Calculated properties

amorphous form of InGaZnO4, In atom (bonded to 6 O; 3.92 Å from the defect) at an O vacancy holding two H (charge +2; as one H on metal and a hydroxyl; the missing O was bonded to 1 In and 2 Ga; nearest metals Ga at 1.9 Å, Ga at 2.1 Å, In at 2.3 Å, Zn at 2.9 Å and Zn at 3.1 Å); HSE06 on r²SCAN geometries (remark: such values missed their lab check, which had only other elements; a learned potential made the glass; includes a lasting rearrangement of the glass; the sign means little, as η is near 1); nuclear quadrupole interaction constant C_Q(¹¹⁵In): 127 MHz